Calculated properties

Compound; System; Functional; Remark; Result
Al-doped HfO2/SiO2/Si(001); model's 15 Hf atoms bonded to six O in the amorphous HfO2 in a stack; PBEsol on HSE06 geometries; "atoms' shifts narrowly missed their lab check; one small model of the interface; the frozen core made Hf's shifts 21% too large in test molecules"; "mean initial-state ΔBE(Hf 4f) relative to the a-HfO2 interior average -0.04 eV; minimum initial-state Hf 4f core-level shift relative to the mean line inside the amorphous HfO2 -0.50 eV; upper end of the range of initial-state Hf 4f binding-energy shifts from the average line inside the a-HfO2 0.31 eV"
monoclinic HfO2(001) between TiN(111) electrodes; model's 10 Hf atoms bonded to six O in the monoclinic HfO2(001) in a stack; PBEsol on r2SCAN geometries; "atoms' shifts narrowly missed their lab check; one small model of the interface; the shift's zero is unsure by a few tenths of an eV; the frozen core made Hf's shifts 21% too large in test molecules"; "average initial-state Hf 4f BE shift vs. the mean BE in m-HfO2(001) at 3–5.5 Å from the metal -0.33 eV; minimum initial-state Hf 4f core-level shift relative to the mean line position 3 to 5.5 Å from the metal in monoclinic HfO2(001) -0.81 eV; highest Hf 4f binding-energy shift in the initial-state approximation, referenced to the average 3–5.5 Å from the metal in monoclinic HfO2(001) 0.01 eV"
HfO2 on GaAs(110); model's 2 Hf atoms bonded to six O and one As in the amorphous HfO2 in a stack; PBEsol on HSE06 geometries; "atoms' shifts narrowly missed their lab check; one small model of the interface; the frozen core made Hf's shifts 21% too large in test molecules"; "mean initial-state ΔBE(Hf 4f) relative to the a-HfO2 interior average 0.12 eV; minimum initial-state Hf 4f core-level shift relative to the mean line inside the amorphous HfO2 0.05 eV; upper end of the range of initial-state Hf 4f binding-energy shifts from the average line inside the a-HfO2 0.19 eV"
amorphous HfO2 layer contacted on both sides by Pt(111); model's 3 Hf atoms bonded to five O and two Pt in the amorphous HfO2 in a stack; PBEsol on r2SCAN geometries; "atoms' shifts narrowly missed their lab check; one small model of the interface; the stack has a lower, rebuilt form; the shift's zero is unsure by a few tenths of an eV; the frozen core made Hf's shifts 21% too large in test molecules"; "mean Hf 4f binding energy shift in the initial-state approximation, relative to the average binding energy in amorphous HfO2 at 3–5.5 Å from the metal -0.12 eV; minimum Hf 4f initial-state CLS with respect to the average line position 3–5.5 Å from the metal in a-HfO2 -0.21 eV; max. initial-state Hf 4f BE shift vs. the mean BE in a-HfO2, 3–5.5 Å from the metal -0.05 eV"
metal-insulator-metal stack (monoclinic HfO2(010), W(110) electrodes, O excess of 5.6 atoms/nm²); model's 6 Hf atoms bonded to six O in the monoclinic HfO2(010) in a stack; PBEsol on r2SCAN geometries; "atoms' shifts narrowly missed their lab check; one small model of the interface; the shift's zero is unsure by a few tenths of an eV; the frozen core made Hf's shifts 21% too large in test molecules"; "average initial-state Hf 4f BE shift vs. the mean BE in m-HfO2(010) at 3–5.5 Å from the metal 0.04 eV; minimum initial-state Hf 4f core-level shift relative to the mean line position 3 to 5.5 Å from the metal in monoclinic HfO2(010) -0.35 eV; highest Hf 4f binding-energy shift in the initial-state approximation, referenced to the average 3–5.5 Å from the metal in monoclinic HfO2(010) 0.51 eV"
a-HfO2/ML-MoS2; model's 20 Hf atoms bonded to six O in the amorphous HfO2 in a stack; PBEsol on HSE06+D3(BJ) geometries; "atoms' shifts narrowly missed their lab check; one small model of the interface; the frozen core made Hf's shifts 21% too large in test molecules"; "mean initial-state ΔBE(Hf 4f) relative to the a-HfO2 interior average -0.13 eV; minimum initial-state Hf 4f core-level shift relative to the mean line inside the amorphous HfO2 -0.84 eV; upper end of the range of initial-state Hf 4f binding-energy shifts from the average line inside the a-HfO2 0.38 eV"
a-La2O3 on a-HfO2; model's 19 Hf atoms bonded to seven O in the amorphous HfO2 in a stack; PBEsol on HSE06 geometries; "atoms' shifts narrowly missed their lab check; one small model of the interface; the frozen core made Hf's shifts 21% too large in test molecules"; "mean initial-state ΔBE(Hf 4f) relative to the a-HfO2 interior average 0.03 eV; minimum initial-state Hf 4f core-level shift relative to the mean line inside the amorphous HfO2 -0.45 eV; upper end of the range of initial-state Hf 4f binding-energy shifts from the average line inside the a-HfO2 0.54 eV"
HfO2 on In-terminated InAs(001); model's 2 Hf atoms bonded to five O in the amorphous HfO2 in a stack; PBEsol on HSE06 geometries; "atoms' shifts narrowly missed their lab check; one small model of the interface; the frozen core made Hf's shifts 21% too large in test molecules"; "mean initial-state ΔBE(Hf 4f) relative to the a-HfO2 interior average -0.32 eV; minimum initial-state Hf 4f core-level shift relative to the mean line inside the amorphous HfO2 -0.43 eV; upper end of the range of initial-state Hf 4f binding-energy shifts from the average line inside the a-HfO2 -0.20 eV"
HfO2 on (001)-oriented Ge; model's 17 Hf atoms bonded to seven O in the amorphous HfO2 in a stack; PBEsol on HSE06 geometries; "atoms' shifts narrowly missed their lab check; one small model of the interface; the frozen core made Hf's shifts 21% too large in test molecules"; "mean initial-state ΔBE(Hf 4f) relative to the a-HfO2 interior average -0.02 eV; minimum initial-state Hf 4f core-level shift relative to the mean line inside the amorphous HfO2 -0.46 eV; upper end of the range of initial-state Hf 4f binding-energy shifts from the average line inside the a-HfO2 0.47 eV"